- Mg2NiZn (Fm-3m): LDA lowest optical phonon at the zone centre (negative if imaginary) 104.2 cm⁻¹
- trigonal CaZrTeO$_6$ (P312, no. 149): optPBE-vdW lowest optical phonon at the zone centre (negative if imaginary) 78.97 cm⁻¹